First-principles data

Q: What does HSE06+D3(BJ) give for HgGaBr4 in P-1 (remark: without LO-TO splitting)?
A: The ω_max(Γ) is 301 cm-1.

Q: What does DFT-HSE06 give for YScIn2N4 in Cmmm (remark: without LO-TO splitting)?
A: The ω_max(Γ) is 614 cm-1.

Q: What does SevenNet-0 (machine-learned potential) give for TaCu3 in Pm-3m (remark: without LO-TO splitting)?
A: The ω_max(Γ) is 229 cm-1.

Task: estimate the DFT-PBEsol result for rhombohedral Sn3NO4F3 in R3 (remark: without LO-TO splitting).
Answer: ω_max(Γ) 1327 cm-1

Task: estimate the DFT (LDA) result for AgNCO in Cmcm (+2% biaxial strain in the (100) plane, other dimensions held) (remark: doubtful: it relaxed to a cell whose proportions differ from the given one's by over 8%; without LO-TO splitting).
Answer: ω_max(Γ) 2168 cm-1

Measurements on HfO2 (monoclinic, P21/c) find a highest zone-centre phonon of 774 cm⁻¹ (highest Raman-active mode, Raman spectroscopy).
Q: What does PET-MAD-S 1.6+D3(BJ) (machine-learned potential) give for cotunnite HfO2 (remark: without LO-TO splitting)?
A: The ω_max(Γ) is 714 cm-1.

Task: estimate the DFT-HSE06 result for rhombohedral TlMgZnBO3Br2 in R3 (remark: without LO-TO splitting).
Answer: ω_max(Γ) 1282 cm-1

Task: estimate the DFT-PBEsol result for tetragonal HfTiGe in I4/mmm (remark: without LO-TO splitting).
Answer: ω_max(Γ) 322 cm-1

Q: What does PET-OMat-S (machine-learned potential) give for Nb8Ag in I4/mmm (remark: without LO-TO splitting)?
A: The ω_max(Γ) is 210 cm-1.

Q: What does DFT-r2SCAN give for monoclinic Cd3In3Bi3SeS2 in Cm (remark: without LO-TO splitting)?
A: The ω_max(Γ) is 261 cm-1.

Task: estimate the PET-OMAD-S (machine-learned potential) result for AlB4N5 in I-4m2 (remark: without LO-TO splitting).
Answer: ω_max(Γ) 1192 cm-1

Q: What does DFT-r2SCAN give for orthorhombic ordered Mg0.5Zn0.5S0.25Te0.75 in Pmm2 (ε_[100] = +2%, uniaxial) (remark: without LO-TO splitting)?
A: The ω_max(Γ) is 339 cm-1.

Task: estimate the DFT-PBEsol result for trigonal Co6N in P-31m (remark: without LO-TO splitting).
Answer: ω_max(Γ) 579 cm-1

Task: estimate the PET-OMat-S (machine-learned potential) result for Ni2Ir in P-6m2 (remark: without LO-TO splitting).
Answer: ω_max(Γ) 274 cm-1

Q: What does DFT-r2SCAN give for rhombohedral KNa2Au3P2 in R-3m (strained +4.5% in shear between [1-100] and [0001]) (remark: without LO-TO splitting)?
A: The ω_max(Γ) is 358 cm-1.

Q: What does HISS give for tetragonal Y2OsAgC in P4/mmm (remark: without LO-TO splitting)?
A: The ω_max(Γ) is 802 cm-1.